compound; space group; theory; result
NaLaTi2O6; Pmn21; r2SCAN meta-GGA; "volumetric mass density 5.09 g cm⁻³; atomization energy per atom 6.46 eV per atom"
manganese iron oxide Mn2FeO5; Cmcm; r2SCAN meta-GGA; "volumetric mass density 4.71 g cm⁻³; energy above the convex hull of competing phases 52 meV/atom; atomization energy per atom 5.05 eV per atom; total density of states (TDOS) at E_F 0.19 per eV per atom"
Pt-Pb-Sn compound Pt3PbSn5; Imm2; r2SCAN meta-GGA; "volumetric mass density 11.03 g cm⁻³; energy above the convex hull of competing phases 33 meV/atom; atomization energy per atom 4.42 eV per atom; total density of states (TDOS) at E_F 0.33 per eV per atom"
Rb2PuO4; I4/mmm; r2SCAN meta-GGA; "volumetric mass density 6.13 g cm⁻³; energy above the convex hull of competing phases -58 meV/atom; atomization energy per atom 4.76 eV per atom"